Simulation summary

formula & space group & theory & average Bader volume of Ti [Å³] & average Bader volume of Mn [Å³] & average Bader volume of Ru [Å³] \\
\hline
Ti5MnRu4 & P4/mmm & r2SCAN & 9.4 & 16.8 & 19.7 \\